The initial uptake of dichlorobis(cyclopentadienyl)hafnium after the inhibitor acetic acid (100 Pa; a full layer wherever it stays) on bare W(110) surface relative to amorphous SiO2 with 4.1 OH nm⁻² (10 Pa precursor partial pressure) was studied in transition-state theory on rev-vdW-DF2//r²SCAN+rVV10 (no better than guessing on published processes) (remark: this method missed its lab check on sticking probabilities; first steps on ideal surfaces, not a film's selectivity; one patch of a glass that a learned potential made; the limits are for a further step that takes 1 s or no time; the reference surface relaxed to a lower form; the slab has a lower form; this approach missed its lab check on selectivity; uptake on SiO2 is rough; uptake on W(110) may be too low), where its lower bound on the base-10 logarithm of the uptake rate on W(110) relative to SiO2 at 150 °C equals -42.8 and its upper end of the range of log10(rate on W(110) / rate on SiO2) for uptake at 150 °C equals -37.1. a pair of neutral Ru and W atoms in vacuum (lowest state found, E(AB) − E(A) − E(B)) was studied in scalar-relativistic MP2 (remark: not checked against measurements; lacks spin-orbit coupling, which matters here; less sure, as one determinant describes the pair poorly; far from CCSD(T), as second order isn't enough), where its potential energy of interaction with the atoms 2 Å apart equals -6.998 eV. the wet-etch step in which aqueous OH⁻ breaks the Si-O bond of the SiO2 cluster model Si(OH)3-OSi(OH)3 (associative attack at 1 molar etchant, with 4 more water molecules included explicitly) was studied in LC-ωPBE-D3(BJ)/SMD//B3LYP-D4 (remark: this method missed its lab check; the change with temperature is unreliable), where its log10 of the Eyring rate constant per bond (s⁻¹) at 80 °C and 1 M etchant equals 2.9. Within rev-vdW-DF2, the MoCl5 adsorbate on Mo(321) (remark: this method missed its lab check; some starts fell apart, so it may be short-lived) is found to have an adsorption energy E_ads (negative = bound) of -7.03 eV and a formation energy (reference species: Mo(s), HCl(g), H2(g)) of -7.69 eV.